Computed values

Compound & Symmetry & Case & Functional & Result \\
\hline
C1 P1 Y3 & Cmcm & - & r²SCAN & calculated energy gap 0.0 eV \\
Ba2 Bi2 Mg1 & Ibam & - & r2SCAN+rVV10 & distance between the nearest magnesium and bismuth atoms 2.94 Å; distance between the nearest barium and bismuth atoms 3.57 Å \\
Cu1 Ir3 Rh2 & C2/c & 193Ir Mössbauer spectroscopy & r²SCAN & average Mössbauer isomer shift (IS) referenced to iridium metal 0.47 mm/s \\
Al1 F7 Mg1 Na2 & Imma & - & r²SCAN & K$_{0}$ 72 GPa \\